gaseous CuF (name: copper monofluoride) was studied in ωB97M-V//ωB97X-D3(BJ), where its Cu(4s) character of the attached electron's orbital at the anion's equilibrium geometry equals 73 %, its F(2p) character of the attached electron's orbital at the anion's equilibrium geometry equals 6 %, its weight of the relaxed anion's excess-electron orbital outside the span of the occupied free-atom shells equals 16 % and its RMS radius of the excess-electron orbital in the relaxed anion equals 2.1 angstrom. Within ωB97M-V//ωB97X-D3(BJ), gaseous Cu(NMe2) (name: (dimethylamido)copper) is found to have a Cu(4s) character of the attached electron's orbital at the anion's equilibrium geometry of 65 %, a N(2p) character of the attached electron's orbital at the anion's equilibrium geometry of 8 %, a Cu(3d) character of the attached electron's orbital at the anion's equilibrium geometry of 5 %, a N(2s) character of the attached electron's orbital at the anion's equilibrium geometry of 4 %, a weight of the relaxed anion's excess-electron orbital outside the span of the occupied free-atom shells of 16 % and an RMS radius of the excess-electron orbital in the relaxed anion of 2.4 angstrom.